DFT results

At the rev-vdW-DF2 level, the reaction BH3* → BH2* + H* on Mo(110) precovered with 2.7 N(CH3)2 per nm² (1.12 nm² cell) shows a B-H distance in the transition state (breaking bond) of 1.79 Å, a magnitude of the transition state's imaginary frequency (rigid slab) of 628 cm-1, a net Bader charge on the adsorbate in the transition state of -0.93 e and a zero-point correction to the forward barrier of -0.09 eV.